Simulation summary

## alpha-cristobalite SiO₂ (101) surface carrying 4.9 × 10¹⁴ single silanols/cm², gain peak (mostly the O-H stretch of hydrogen-bonded OH bonded to Si) in the infrared difference spectrum (after less before, reacting groups only, field normal to the surface, 20 cm-1 line width) of the step B-O-H* + HfCl4 → B-O-HfCl3* + HCl (earlier: BCl3 binds at O-H and loses Cl as HCl, then H2O replaces the grafted group's Cl with OH, releasing HCl (twice)), cell covering 1.6 square nanometres
r²SCAN+rVV10 results
remark: such values missed their lab check in r2SCAN+rVV10; the product may have lower forms
harmonic vibrational wavenumber ν̃: 3373 cm-1

## amorphous Si₃N₄ surface terminated with 4.3 NH₂ and 4.3 NH groups per nm², band of the Hf-Cl stretch of Cl bonded to Hf (mixed with the Hf-N stretch of NH2 bonded to Hf and Si; one mode per cell) at the reacting site after the step N-H* + HfCl4 → N-HfCl3* + HCl, cell covering 1.2 square nanometres
r²SCAN+rVV10 results
remark: such values missed their lab check in r2SCAN+rVV10; one small patch, and a learned potential made the glass; the product may have lower forms; less sure, as it couples to atoms that were held
harmonic vibrational wavenumber ν̃: 373 cm-1